formula & space group & case & theory & remark & principal ¹⁷⁷Hf hyperfine value (smallest in size) [MHz] & principal ¹⁷⁷Hf hyperfine value (middle in size) [MHz] & principal ¹⁷⁷Hf hyperfine value (largest in size) [MHz] \\
\hline
monoclinic HfO2 & P21/c & Tc on Hf's site, charge 0, spin 3/2, about C1 symmetry, nucleus: Hf with 7 O at 2.05 to 2.27 Å, 3.35 Å from the atom with the most spin & HSE & hardly checked against measurements for such a metal; the isotropic part lacks core polarization & 5.94 & 6.35 & 7.22 \\